Simulation summary

TaNbN2 (space group Pmm2), +2% biaxial strain in the (010) plane by PET-OMat-S (machine-learned potential) -> energy relative to the unstrained cell 19.94 meV/atom, mean in-plane stress, positive in tension 13.83 GPa
Sc₂PBr₂Cl (space group #47), (010) in-plane biaxial strain of -2% by PET-OMat-S (machine-learned potential) -> energy relative to the unstrained cell 9.246 meV/atom, mean in-plane stress, positive in tension -3.209 GPa
Ta2NbN3 (space group P-6), +0.5% biaxial strain in the (10-10) plane by PBEsol -> energy relative to the unstrained cell 1.019 meV/atom, mean in-plane stress, positive in tension 3.098 GPa
ordered Hf₀.₂₅Ti₀.₇₅N (space group #166), +2% uniaxial deformation along [0001] by PET-MAD-S 1.6 (machine-learned potential) -> energy relative to the unstrained cell 3.679 meV/atom, uniaxial stress, positive in tension 5.869 GPa
ordered In₀.₅Ga₀.₅P (space group #156), under uniaxial strain of +3% in the [11-20] direction, other dimensions fixed by PBEsol -> energy relative to the unstrained cell 7.625 meV/atom, uniaxial stress, positive in tension 3.520 GPa
stannite SnCdCu₂Se₄ (space group #121), +2% uniaxial deformation along [110] by PBEsol -> energy relative to the unstrained cell 1.773 meV/atom, uniaxial stress, positive in tension 1.240 GPa
RuCoAl2 (space group P4/mmm), +2% uniaxial strain along [110] by PET-OMat-S (machine-learned potential) -> energy relative to the unstrained cell 3.613 meV/atom, uniaxial stress, positive in tension 4.456 GPa
ReO3-type WO₃, under uniaxial strain of +2% in the [001] direction, other dimensions fixed by PBEsol -> energy relative to the unstrained cell 10.01 meV/atom, uniaxial stress, positive in tension 11.68 GPa